Computed values

We ran r²SCAN+rVV10 on the trigonal ordered Sr0.5Ca0.5AgAs (11-20) surface (#164) (11.1 Å film) and found that its surface formation energy is 1.0 J/m².
We ran r²SCAN+rVV10 on a neutral C interstitial in Ti2NbCN2 (I4/mmm) (30-atom cell, from the pure elements) and found that its energy of formation is 5.0 eV.